Simulation summary

Task: estimate the r2SCAN result for hexagonal TiSi2C3 (P63mc).
Answer: mean electron effective mass 0.83 electron masses

Task: estimate the PBEsol result for MgGa2Se4 (I-4).
Answer: elastic constant C44 29.74 GPa, highest zone-centre vibration of the computed cell 282.0 cm⁻¹, Poisson's ratio (Hill average) 0.272, longitudinal speed of sound in a polycrystal 3.659 km/s, transverse speed of sound in a polycrystal 2.047 km/s and elastic Debye temperature 232.2 K